{"compound": "YPd5Hg4", "space_group": "Cmmm", "system": "(010) surface, slab: large", "method": "RPBE", "O adsorption energy (RPBE) [eV]": 2.31}
{"compound": "(10-2) W2SiS6 surface", "space_group": "#3", "method": "r2SCAN+rVV10", "remark": "may be polar", "specific surface energy [J m⁻²]": 0.71}